formula	symmetry	system	functional	remark	result
pristine (10-10) surface of wurtzite ZnO	-	ordered monolayer of the carboxylic acid C5H10O2 (R-COOH → RCOO* + H*, R = butyl, H* on a surface anion), 4.47 molecules per nm², 3 per cell	rev-vdW-DF2	this kind of calculation missed its lab check; such tilts were far too large	mean polar angle of the tail axes w.r.t. the surface normal 43 °
(100) silicon with a 2×1 dimer reconstruction and every dimer atom singly Br-terminated	-	etch step (*Si)2SiBr2 + HF(g) → (*Si)SiBr2F + *SiH (HF breaking the Si-Si back bond; once the site has reacted with 1 Br2), 1.18 nm² cell	transition-state theory on HSE06-D3(BJ)//r²SCAN+rVV10	r2SCAN+rVV10 missed its lab check on barriers; includes the strain of a crowded layer; one ligand starts as a bridge to another atom	log10 of the elementary-step rate per free surface site in s⁻¹ from the gas at p = 1 Torr and T = 25 °C -25.5; log10 of the elementary-step rate per free surface site in s⁻¹ from the gas at p = 1 Torr and T = 250 °C -13.5; log10 of the elementary-step rate per free surface site in s⁻¹ from the gas at p = 1 Torr and T = 600 °C -7.1; log10 k (k in s⁻¹, reaction from the adsorbed state, 25 °C) -19.2; log10 k (k in s⁻¹, reaction from the adsorbed state, 250 °C) -6.3
interstitial-type B defect near the boundary of a SiO2 layer on Si3N4	-	1.1 Å into the amorphous Si3N4 from interface 2, bonded to 1 N + 2 O at charge +3, bonded to 1 N + 1 O + 1 Si at charge -1	TASK	one site in one model; includes a wider rearrangement of the stack; not converged with the cell's size; the same calculation in HSE06 missed its lab check	effective U for charge state 0 -2.26 eV
reaction SiCl4* → SiCl3* + Cl* on Si-terminated PtSi(011) (axes b < a < c) precovered with 3.8 PF3 per nm²	-	1.58 nm² cell	rev-vdW-DF2	this method missed its lab check on clean surfaces' barriers; the layer has a lower arrangement that the search missed; the barrier may be too high, as the path starts above the reactants' lowest state; the surface itself rearranges; the layer rearranges into a higher form than its reference, and a lower one may exist; it binds differently on the clean surface	transition-state destabilization relative to the clean surface, both energies referenced to the gas (positive = less stable) 0.73 eV
bare tetragonal SrTiO3(001), SrO-ended	-	ordered monolayer of the phosphonic acid C8H19O3P (R-PO(OH)2 → RPO3H* + H*, R = octyl, H* on a surface anion), 2.2 molecules per nm², 2 per cell	r²SCAN+rVV10 on rev-vdW-DF2 geometries	not checked against measurements; protons moved, so the layer isn't quite the equation's product; includes a rearrangement of the surface	grafting energy per molecule from the vapour onto the ungrafted surface (favourable when negative) -4.23 eV
HfSiO4	I41/amd, No. 141	manganese atom occupying a hafnium lattice site (Mn_Hf), charge -1, spin 2, about C2v symmetry, nucleus: Si with 4 O at 1.63 to 1.64 Å, 3.62 Å from the atom with the most spin, mean of 2 alike	r²SCAN on HSE06 geometries	the isotropic part lacks core polarization	A_iso(²⁹Si) -2.72 MHz; ²⁹Si dipolar hyperfine coupling T (A∥ = a_iso + 2T) -0.44 MHz
a shorted capacitor of polar (Pca21) Hf0.5Zr0.5O2 (001) between HfN(001) electrodes	-	8 cation planes thick, ordered alloy, rock-salt HfN strained to fit the film, abrupt single-domain model, polarization counted from cubic fluorite, planes counted from the interface that the polarization points away from	r²SCAN+rVV10	not checked against measurements; the film became distorted at an interface	mean QTAIM charge of the cations in cation plane 1 2.59 e; mean QTAIM charge of the cations in cation plane 2 2.67 e; mean QTAIM charge of the cations in cation plane 3 2.67 e; mean QTAIM charge of the cations in cation plane 4 2.67 e; mean QTAIM charge of the cations in cation plane 5 2.67 e; mean QTAIM charge of the cations in cation plane 6 2.67 e
O_i in a-In-Ga-Zn-O (In:Ga:Zn = 2:3:1)	-	mean over sites	HSE06 (relaxed in HSE06)	a learned potential made the glass; not checked against measurements; it may sooner change its charge at some sites; a lower hop is often missed	lowest single-hop barrier (charge -2, the spare oxide ion moves on) 0.85 eV
monoclinic ZrO2	-	defect pair of interstitial hydrogen and a niobium atom occupying a zirconium lattice site (H_i–Nb_Zr), charge +1, C1 symmetry, local vibrational mode: the 2nd highest of 2, a bend or wag of H across its bond to O	RPBE at r²SCAN's lattice	-	mode frequency (harmonic) 919 cm⁻¹
bare Rh(111)	-	band of the rock of CH3 bonded to N (the highest in wavenumber of 3 such; one mode per cell) at the reacting site before the step NMe2* + H* → HNMe2 (earlier: HNMe2 dissociates at a bond to H), 1.0 nm² cell	DFT (PBEsol)	such values missed their lab check in r2SCAN+rVV10	harmonic normal-mode frequency 1151 cm⁻¹
2D NbOI2 (monolayer, NbOI2 prototype)	-	at +1% biaxial strain, relaxed from a polar start	r²SCAN+rVV10	not checked against measurements	valence band maximum relative to the vacuum above (at X) -5.525 eV; Y-point conduction-band minimum (CBM) measured from the upper-surface vacuum level -4.331 eV
baddeleyite-type HfO2	-	defect pair of a titanium atom occupying a hafnium lattice site and an indium atom occupying a hafnium lattice site (Ti_Hf–In_Hf), in its lowest form at each charge	r2SCAN meta-GGA	the pair may not be bound; the supercell may bias an open shell's anisotropy; not checked against measurements	lowest principal value of the defect elastic dipole, q = -2, Fermi energy at the valence-band maximum (expansion positive) -0.8 eV; middle eigenvalue of the elastic dipole tensor, charge state -2, EF at the valence band maximum (positive for lattice expansion) 2.5 eV; highest principal component of the elastic dipole tensor, P_max (charge state -2, Fermi level at the valence band maximum, positive for expansion of the host) 9.1 eV